Calculated properties

Q: What does PBEsol ΔSCF on r²SCAN geometries give for a missing calcium atom next to a native fluorine interstitial (V(Ca)–F(i)) in fluorite CaF2 (charge -1, atom: Ca with 8 F at 2.22 to 2.74 Å, 3.7 Å from the defect) (remark: such values missed their lab check, which had only other elements)?
A: The Ca 2p core-electron binding energy shift (ΔCEBE) relative to the pristine lattice is -0.44 eV.